Computed values

[r2SCAN] SrAgAu2In (I-4m2): silver 4d occupation number per atom = 9.8, EF-referenced center of mass of the occupied Ag 4d partial DOS = -4.81 eV, gold 5d occupation number per atom = 9.8, EF-referenced center of mass of the occupied Au 5d partial DOS = -4.66 eV, indium 5s occupation number per atom = 1.5, EF-referenced center of mass of the occupied In 5s partial DOS = -5.42 eV
[r2SCAN] monoclinic Yb(CH₃ON)₂(HCO₂)₃ (No. 5): calculated minimum direct energy gap = 0.90 eV, calculated electronic band gap Eg with SOC included = 0.77 eV
[r2SCAN] tetragonal Nb₅Ga₃ (No. 140): CIELAB lightness = 78, CIELAB a* = -1, CIE b* = -1, CIE 1976 a,b chroma = 1
[r2SCAN] tetragonal Sc₂Pd₂Ag (No. 127): DOS(EF) = 0.71 per eV per atom